According to one-shot HSE06 on r2SCAN+rVV10 orbitals and geometries, an unsupported (111) nanosheet comprising 5 cationic layers of orthorhombic Pca21-ZrO2 (polar axis ∥ c, double-sided HF adsorption at 1 per 46 Å² per face) (remark: not checked against measurements; includes the effect of the field from its faces' net charge; it may have no barrier to the lower form; only metastable) has a surface excess energy per unit area relative to the parent crystal and gaseous HF at 0 K, averaged over both sides of 0.588 J/m², a ΔE vs. bulk m-phase (P21/c) and free HF at 0 K of 230.3 meV per cation and an energy of adsorption on the initially bare film, per HF (negative when energetically favoured) of -1.877 eV.